K₂UOS₃ (Immm, #71) / r²SCAN+rVV10 / mean atoms-in-molecules (AIM) charge on K 0.83 e / mean atoms-in-molecules (AIM) charge on U 2.45 e / mean atoms-in-molecules (AIM) charge on O -1.08 e / mean atoms-in-molecules (AIM) charge on S -1.01 e